ZrIrPtZn (space group I-4m2, #119) was studied in PBEsol, where its density of states within about 0.2 eV of the Fermi level equals 0.315 states/eV per atom and its mean Fermi velocity equals 7.284 10⁵ m/s.
Within r2SCAN, the (10-11) surface of HgBi2 (space group P-3m1) (9.4 Å film) is found to have a density of states within about 0.2 eV of the Fermi level of 0.258 states/eV per atom.
A (110) slab of Zr$_3$NbPd$_2$ (~10 Å thick ({110} of the parent cubic lattice), outermost Pd replaced by Ni) was studied in PBEsol, where its density of states within about 0.2 eV of the Fermi level equals 1.335 states/eV per atom.
The (110) surface of MnRh2Al (space group Fm-3m) (8.4 Å film) was studied in HISS, where its density of states within about 0.2 eV of the Fermi level equals 0.187 states/eV per atom, its spin polarisation near the Fermi level equals -45.09 % and its largest spin moment on one atom equals 4.466 μB.
Within r2SCAN, CaCoNiGe$_2$ (space group I-4m2, #119) is found to have a density of states within about 0.2 eV of the Fermi level of 0.439 states/eV per atom, a spin polarisation near the Fermi level of 16.26 % and a largest spin moment on one atom of 1.071 μB.
The (001) surface of Mg6Ga5Al (space group Immm) (12.8 Å film) was studied in r2SCAN+D3(BJ)+SOC, where its density of states within about 0.2 eV of the Fermi level equals 0.351 states/eV per atom.
a MgYPt$_4$Al$_2$(11-20) slab (space group R-3m, #166) (film thickness 10.7 Å) was studied in PBEsol, where its density of states within about 0.2 eV of the Fermi level equals 0.442 states/eV per atom.
a CaCo$_2$Si$_2$(1 0 0) slab (space group I4/mmm, #139) (film thickness 7.7 Å) was studied in HSE06, where its density of states within about 0.2 eV of the Fermi level equals 0.385 states/eV per atom.
a CoCu$_3$(11-20) slab (space group P-6m2, #187) (film thickness 7.5 Å) was studied in AM05, where its density of states within about 0.2 eV of the Fermi level equals 0.715 states/eV per atom and its largest spin moment on one atom equals 1.788 μB.
Within LDA, a Zr$_2$O(0 0 1) slab (space group P4$_2$/mnm, #136) (film thickness 9.8 Å) is found to have a density of states within about 0.2 eV of the Fermi level of 0.816 states/eV per atom.
Within HSE06, the (110) surface of AgAuSn (space group F-43m) (9.0 Å film) (remark: doubtful) is found to have a density of states within about 0.2 eV of the Fermi level of 0.244 states/eV per atom.
a SrZn(0 0 1) slab (space group Pnma, #62) (film thickness 12.4 Å) was studied in r2SCAN (remark: doubtful), where its density of states within about 0.2 eV of the Fermi level equals 0.828 states/eV per atom.
Within WC, the (101) surface of SrRu2Ge2 (space group I4/mmm) (7.9 Å film) is found to have a density of states within about 0.2 eV of the Fermi level of 0.779 states/eV per atom.
Within r2SCAN, a (10-10) slab of IrPt$_2$ (~12 Å thick ({211} of the parent cubic lattice), outermost Pt replaced by Pd) is found to have a density of states within about 0.2 eV of the Fermi level of 1.418 states/eV per atom.
Within PBEsol, a MnGaSi(1 1 0) slab (space group I4/mmm, #139) (film thickness 8.3 Å) is found to have a density of states within about 0.2 eV of the Fermi level of 0.634 states/eV per atom, a spin polarisation near the Fermi level of -21.59 % and a largest spin moment on one atom of 1.997 μB.
a HfMoN$_2$(0 1 0) slab (space group Pnma, #62) (film thickness 7.5 Å) was studied in optPBE-vdW, where its density of states within about 0.2 eV of the Fermi level equals 0.408 states/eV per atom.